Computed values

Crystal  Case  Method  Remark  Result
thermal atomic layer deposition of CoSi from Co(CH2CHCH2)(CO)3 followed by SiH3Cl on the mixed Co/Si-terminated CoSi(100) surface  doses: 10 Pa for 2 s then 100 Pa for 10 s, with 5 s purges  a mean-field microkinetic model on RPBE//rev-vdW-DF2 (worse than guessing on published processes)  this model missed its lab check; growth from the precursor alone may be false; the model has no sink for the precursor's carbon, so any that stays limits growth; self-limited growth, off the film's composition; growth that counts as self-limited may still rise with the dose  net Co atom uptake per ALD cycle at 400 °C 0.27 atoms/nm²; net Si atom uptake per ALD cycle at 400 °C 0.54 atoms/nm²
thermal ALD of CoSi2 on Si-terminated CoSi2(111) from Co(acac)3, then SiH2Cl2  doses: 10 Pa for 2 s then 100 Pa for 10 s, with 5 s purges, acac: acetylacetonate  a mean-field microkinetic model on r2SCAN+rVV10//rev-vdW-DF2 (worse than guessing on published processes)  this model missed its lab check; growth from the precursor alone may be false; the model has no sink for the precursor's carbon, so any that stays limits growth; saturation is unsure, as dense layers rebuild the surface; no growth of CoSi2, with solid SiO2 favoured; that may be false, as this functional puts deposition too far uphill  net Co atom uptake per ALD cycle at 100 °C 0.00 atoms/nm²; net Si atom uptake per ALD cycle at 100 °C 0.00 atoms/nm²